Computed values

| compound | space group | case | functional | remark | result |
|---|---|---|---|---|---|
| marcasite FeS2 | Pnnm | +1.6% uniaxial strain along [001] | PET-MAD-S 1.6+D3(BJ) (machine-learned potential) | - | strain energy 2.933 meV atom⁻¹; uniaxial normal stress (compression negative) 4.358 GPa |
| HfOsSi | P-62m, hexagonal | +1.2% [11-20] uniaxial strain | DFT (r2SCAN) | - | strain energy 2.198 meV atom⁻¹; uniaxial normal stress (compression negative) 3.802 GPa |
| ordered In0.25Al0.75As | Cm, monoclinic | -1% [001] uniaxial strain | DFT-PBEsol | - | strain energy 0.745 meV atom⁻¹; uniaxial normal stress (compression negative) -0.945 GPa |
| ordered Si0.5Ge0.5 | P3m1, trigonal | -1% [1-100] uniaxial strain | GFN1-xTB (tight binding) | - | strain energy 0.781 meV atom⁻¹; uniaxial normal stress (compression negative) -1.080 GPa |
| layered hexagonal aluminum nitride | P63/mmc, hexagonal | ε_biax = +1.5% in the (10-10) plane | DFT-PBEsol | - | strain energy 3.985 meV atom⁻¹; average in-plane stress (σxx + σyy)/2 (tensile > 0) 4.537 GPa |
| ordered Ge0.25Si0.75O2 | C2, monoclinic | ε_biax = +1% in the (001) plane | SevenNet-l3i5 (machine-learned potential) | - | strain energy 0.506 meV atom⁻¹; average in-plane stress (σxx + σyy)/2 (tensile > 0) 0.548 GPa |
| ScGaP2O8 | P-4, tetragonal | ε_biax = +2% in the (001) plane | HSEsol | doubtful: it includes the strain energy of another functional's geometry | strain energy 0.636 meV atom⁻¹ |
| NaLiTaVO6 | R3, rhombohedral | ε_biax = +1.2% in the (11-20) plane | PET-OMAD-S+D3(BJ) (machine-learned potential) | - | strain energy 2.103 meV atom⁻¹; average in-plane stress (σxx + σyy)/2 (tensile > 0) 2.646 GPa |
| C15 ZrMo2 | Fd-3m, cubic | +1.6% [110] uniaxial strain | PET-OMAD-S (machine-learned potential) | - | strain energy 1.506 meV atom⁻¹; uniaxial normal stress (compression negative) 1.730 GPa |
| tetragonal pentamolybdenum trisilicide | - | ε_biax = -0.5% in the (001) plane | MACE-MPA-0 (machine-learned potential) | - | strain energy 1.276 meV atom⁻¹; average in-plane stress (σxx + σyy)/2 (tensile > 0) -2.878 GPa |
| MgCo6Si4Ge2 | P3m1 | +1% biaxial strain in the (0001) plane | SevenNet-l3i5 (machine-learned potential) | - | strain energy 2.419 meV atom⁻¹; average in-plane stress (σxx + σyy)/2 (tensile > 0) 3.055 GPa |
| Sr2RuNbO6 | P4/mmm, tetragonal | -2% [001] uniaxial strain | SevenNet-0 (machine-learned potential) | - | strain energy 3.214 meV atom⁻¹; uniaxial normal stress (compression negative) -3.964 GPa |
| Ga5P2As2Sb | I-4m2, tetragonal | ε_biax = +3.6% in the (001) plane, all other strains zero | DFT-PBEsol | - | strain energy 26.23 meV atom⁻¹; average in-plane stress (σxx + σyy)/2 (tensile > 0) 4.908 GPa |
| KY2AgO4 | C2/m, monoclinic | ε_biax = -2.4% in the (010) plane | PET-MAD-S 1.6 (machine-learned potential) | - | strain energy 10.39 meV atom⁻¹; average in-plane stress (σxx + σyy)/2 (tensile > 0) -4.652 GPa |
| ordered Hg0.5Zn0.5Al3 | P4/mmm, tetragonal | ε_biax = -2.4% in the (110) plane | DFT-PBEsol | doubtful | strain energy 9.130 meV atom⁻¹ |
| HgCd2Zn2S5 | R3m, rhombohedral | ε_biax = +1% in the (0001) plane | CHGNet 0.3.0 (machine-learned potential) | - | strain energy 0.768 meV atom⁻¹; average in-plane stress (σxx + σyy)/2 (tensile > 0) 0.474 GPa |